DFT results

| Crystal | System | Theory | Si-Sb distance (bond to the leaving group) [Å] | Magnitude of the imaginary frequency [cm-1] |
|---|---|---|---|---|
| second transition state in the aqueous oxidation of the Si-Sb bond of SiF3-SbH2 (a cluster model of antimony-doped silicon) by H2O2 | 3 further explicit waters, etchant at 1 mol/L, multistep oxidation; at this point: Sb-O forms, Si-Sb breaks, O-O breaks and H transfer | B3LYP-D4/C-PCM | 2.703 | 432 |
| the second transition state in the aqueous cleavage of the Si-Sb bond of SiH2(OH)-SbH2 (a cluster model of antimony-doped silicon) by water (helped by NH3) | 3 further explicit waters, etchant at 1 mol/L, associative path; at this point: Si-Sb breaks | B3LYP-D4/C-PCM | 2.771 | 88 |